Simulation summary

α-Pb3V2O8 (C2) | r2SCAN | elastic stiffness C46 -2.4 GPa
GaVF4 (C2/c) | r2SCAN+U | elastic stiffness C11 68.0 GPa | elastic stiffness C12 14.8 GPa | elastic stiffness C13 22.3 GPa | elastic stiffness C22 63.1 GPa | elastic stiffness C23 29.6 GPa | elastic stiffness C33 66.6 GPa
SbOF3 (P-1) | r2SCAN+rVV10 | elastic stiffness C45 -2.1 GPa | elastic stiffness C46 -0.1 GPa | elastic stiffness C56 3.1 GPa
Ni4Zn5 (I4/mmm) | r2SCAN | elastic stiffness C11 275 GPa | elastic stiffness C12 69.2 GPa | elastic stiffness C13 131 GPa | elastic stiffness C33 206 GPa | elastic stiffness C44 84.3 GPa | elastic stiffness C66 25.2 GPa
Cu4MnS4 (I-42m) | r2SCAN | elastic stiffness C11 119 GPa | elastic stiffness C12 61.3 GPa | elastic stiffness C13 65.3 GPa | elastic stiffness C33 114 GPa | elastic stiffness C44 36.3 GPa | elastic stiffness C66 43.2 GPa
WPd4Au (Pmmm) | r2SCAN | elastic stiffness C44 96.7 GPa | elastic stiffness C55 44.3 GPa | elastic stiffness C66 103 GPa
CaMn3O(PO4)3 (P2_1/m) | r2SCAN+U | elastic stiffness C44 46.0 GPa | elastic stiffness C55 36.7 GPa | elastic stiffness C66 55.1 GPa | elastic stiffness C15 -3.5 GPa | elastic stiffness C25 0.0 GPa | elastic stiffness C35 15.4 GPa
Ba2Cu(BO3)2 (C2/m) | r2SCAN | elastic stiffness C44 31.4 GPa | elastic stiffness C55 22.8 GPa | elastic stiffness C66 13.6 GPa | elastic stiffness C15 13.2 GPa | elastic stiffness C25 1.6 GPa | elastic stiffness C35 9.4 GPa
Cu6Hg3As4S12 (R3) | r2SCAN | elastic stiffness C15 5.8 GPa
La5AlSi2O13 (Pm) | r2SCAN | elastic stiffness C44 49.7 GPa | elastic stiffness C55 56.9 GPa | elastic stiffness C66 53.1 GPa | elastic stiffness C15 -0.6 GPa | elastic stiffness C25 0.8 GPa | elastic stiffness C35 0.9 GPa
Y3Al2Ge4 (C2/m) | r2SCAN | elastic stiffness C11 144 GPa | elastic stiffness C12 41.2 GPa | elastic stiffness C13 43.9 GPa | elastic stiffness C22 135 GPa | elastic stiffness C23 69.1 GPa | elastic stiffness C33 127 GPa
AgIn3Se5 (P1) | r2SCAN+rVV10 | elastic stiffness C24 -5.8 GPa | elastic stiffness C25 0.0 GPa | elastic stiffness C26 -0.5 GPa | elastic stiffness C34 6.0 GPa | elastic stiffness C35 2.5 GPa | elastic stiffness C36 0.6 GPa
C7H3Cl2N (C2/m) | r2SCAN+rVV10 | elastic stiffness C11 21.0 GPa | elastic stiffness C12 13.7 GPa | elastic stiffness C13 6.4 GPa | elastic stiffness C22 25.5 GPa | elastic stiffness C23 3.0 GPa | elastic stiffness C33 17.5 GPa
Cu2MnSnTeSe3 (Cm) | r2SCAN+rVV10 | elastic stiffness C11 94.7 GPa | elastic stiffness C12 33.5 GPa | elastic stiffness C13 50.6 GPa | elastic stiffness C22 95.6 GPa | elastic stiffness C23 51.4 GPa | elastic stiffness C33 78.3 GPa
AgSc(SO4)2 (C2/m) | r2SCAN | elastic stiffness C46 11.2 GPa
ZnCrO3 (C2/c) | r2SCAN+U | elastic stiffness C44 91.0 GPa | elastic stiffness C55 44.5 GPa | elastic stiffness C66 30.5 GPa | elastic stiffness C15 13.0 GPa | elastic stiffness C25 27.1 GPa | elastic stiffness C35 -10.7 GPa
Nb2Rh4Zn3 (C2/m) | r2SCAN | elastic stiffness C44 95.4 GPa | elastic stiffness C55 60.4 GPa | elastic stiffness C66 99.5 GPa | elastic stiffness C15 24.8 GPa | elastic stiffness C25 -10.1 GPa | elastic stiffness C35 -39.8 GPa
La3Pt4Cu2 (C2/m) | r2SCAN | elastic stiffness C46 9.2 GPa
Cr4RuRh (F-43m) | r2SCAN | elastic stiffness C11 401 GPa | elastic stiffness C12 187 GPa | elastic stiffness C44 147 GPa
Cs2PoF6 (P-3m1) | r2SCAN | elastic stiffness C11 39.2 GPa | elastic stiffness C12 17.4 GPa | elastic stiffness C13 16.9 GPa | elastic stiffness C33 30.8 GPa | elastic stiffness C44 14.2 GPa | elastic stiffness C14 -1.7 GPa
C7H16NPSi (P2_1/m) | r2SCAN+rVV10 | elastic stiffness C46 -0.3 GPa
C12H20CoN2O12 (P-1) | r2SCAN+U+rVV10 | elastic stiffness C24 -12.0 GPa | elastic stiffness C25 1.8 GPa | elastic stiffness C26 -12.6 GPa | elastic stiffness C34 -4.9 GPa | elastic stiffness C35 -2.4 GPa | elastic stiffness C36 -6.2 GPa
In2V2O7 (Cm) | r2SCAN+U | elastic stiffness C46 7.2 GPa
Y3RhIn3Ge2 (P-62m) | r2SCAN | elastic stiffness C11 155 GPa | elastic stiffness C12 51.7 GPa | elastic stiffness C13 60.1 GPa | elastic stiffness C33 158 GPa | elastic stiffness C44 74.8 GPa
CsMnCl3·2H2O (Pcca) | r2SCAN+U | elastic stiffness C11 53.1 GPa | elastic stiffness C12 10.4 GPa | elastic stiffness C13 15.4 GPa | elastic stiffness C22 25.5 GPa | elastic stiffness C23 9.5 GPa | elastic stiffness C33 35.0 GPa
CaMg3Rh (P2_1/m) | r2SCAN (remark: elastically unstable) | elastic stiffness C46 7.6 GPa
C6H4Br2 (P2_1/c) | r2SCAN+rVV10 | elastic stiffness C44 7.8 GPa | elastic stiffness C55 3.6 GPa | elastic stiffness C66 4.9 GPa | elastic stiffness C15 -0.3 GPa | elastic stiffness C25 0.0 GPa | elastic stiffness C35 0.0 GPa
Li2Pb2CuB4O10 (C2/c) | r2SCAN | elastic stiffness C44 52.1 GPa | elastic stiffness C55 51.4 GPa | elastic stiffness C66 40.5 GPa | elastic stiffness C15 -32.9 GPa | elastic stiffness C25 2.5 GPa | elastic stiffness C35 -29.6 GPa
Zr3RhCu2Al3 (P-62m) | r2SCAN | elastic stiffness C11 221 GPa | elastic stiffness C12 84.5 GPa | elastic stiffness C13 117 GPa | elastic stiffness C33 179 GPa | elastic stiffness C44 99.9 GPa
La2MgIn2 (C2/m) | r2SCAN | elastic stiffness C46 0.7 GPa
SrCoSi2 (R-3m) | r2SCAN | elastic stiffness C11 206 GPa | elastic stiffness C12 72.4 GPa | elastic stiffness C13 36.2 GPa | elastic stiffness C33 135 GPa | elastic stiffness C44 48.9 GPa | elastic stiffness C14 24.9 GPa
K2BeF4 (Pnma) | r2SCAN | elastic stiffness C11 71.2 GPa | elastic stiffness C12 24.9 GPa | elastic stiffness C13 25.0 GPa | elastic stiffness C22 57.8 GPa | elastic stiffness C23 19.0 GPa | elastic stiffness C33 58.6 GPa